DFT results

| Crystal | Space group | Case | Theory | HSE06 acceptor ionisation energy of the defect, measured from the top of the valence band [eV] | HSE06-calculated depth ΔE of the deepest defect level from the closer of E_c and E_v [eV] | Dopant donor level below the CBM (HSE06) [eV] |
|---|---|---|---|---|---|---|
| cubic In3(PO4)2 | I-43d | S_P | the study of a defect in HSE06 (with r2SCAN's lattice and size correction) | 2.93 | 1.66 | 1.66 |